DFT results

| compound | space group | case | theory | remark | electron band mass [m0] | experiment |
|---|---|---|---|---|---|---|
| trigonal NaLi₂AcP₂ | No. 164 | - | hybrid DFT (HSE06) | - | 0.47 | - |
| triclinic C₄H₈N₁₀O₈ | No. 2 | - | HSEsol | doubtful | 4.04 | - |
| chalcopyrite cadmium silicon diarsenide | - | -1% uniaxial deformation along [001] | DFT (r2SCAN) | - | 0.08 | - |
| Al4CN2Se | I-42m | - | MS2 | - | 0.22 | - |
| fcc argon | No. 225 | - | DFT-LDA | - | 0.50 | electron mass = 0.45 m_e (solid, from Wannier series of methyl iodide impurity, impurity absorption spectra) |
| Sb4TeSe3Cl4 | P3m1 | -2.4% biaxial strain in the (0001) plane | TASK | - | 0.29 | - |
| rhombohedral AgNCO | No. 160 | - | DFT-LDA | - | 0.66 | - |
| Ca2Sn4Se3S3 | P2/m | - | hybrid DFT (HSE06) | - | 0.21 | - |
| AlGaO3 | C2/c | +1.6% biaxial strain in the (001) plane | DFT (PBEsol) | - | 0.32 | - |
| MgZn5S4Se2 | P3m1 | at 4 GPa | BLYP | - | 0.17 | - |
| rhombohedral Rb₂K₂CdBi₂ | No. 166 | - | DFT (PBEsol) | - | 0.17 | - |
| monoclinic C₈H₁₈N₂Se₄ | No. 12 | - | r2SCAN+D3(BJ) | - | 1.43 | - |